DFT (r2SCAN) gives an O atom (neighbours Ga at 1.85 Å (which has 4 O), Ga at 1.89 Å (4 O), Zn at 1.93 Å (4 O)) in InGaZnO4 with an amorphous structure (defect-free quenched configuration #5) (remark: not checked against measurements; a learned potential made the glass) an O 1s binding energy shift in the initial-state approximation, relative to the O mean in the pristine film of 0.51 eV.